First-principles data

Task: estimate the r²SCAN result for the point defect V_{Si}[0] (site 1 of 2) in SnSiGe2 (C222, #21) (simulation box of 24 atoms).
Answer: mean outward shift of the defect site's first shell of neighbours -0.129 Å and largest shift of a host atom 0.308 Å

Q: What does PET-OMat-S (machine-learned potential) give for YScCu (I4mm)?
A: The bulk modulus is 56 GPa.

Q: What does HSE06 give for Ba4Zn3 (R-3m)?
A: The density of states within about 0.4 eV of the Fermi level is 0.881 states/eV per atom.

Task: estimate the SOGGA result for the Hf4MoPd3(110) surface (P4/mmm, #123) (film thickness 11.5 Å) (remark: doubtful: it includes the strain energy of another functional's geometry).
Answer: surface energy 2.03 J/m2

Q: What does TASK give for the (010) surface of RbK2SnSb3 (Cm) (8.6 Å film)?
A: The ionization energy is 3.22 eV.

Task: estimate the SOGGA result for the TiNbVIr(110) surface (F-43m, #216) (film thickness 13.1 Å).
Answer: computed band gap 0.00 eV

Q: What does r²SCAN give for the Ti6CN3(001) surface (P2_1/m, #11) (film thickness 8.3 Å)?
A: The mean distance to the nearest neighbour is 2.046 Å, the distance between the film's outermost nuclei is 7.321 Å and the shortest distance between two atoms is 1.943 Å.

Q: What does GGA-PBEsol give for the PdAuIn4(101) surface (P4/mmm, #123) (film thickness 14.9 Å)?
A: The computed band gap is 0.00 eV.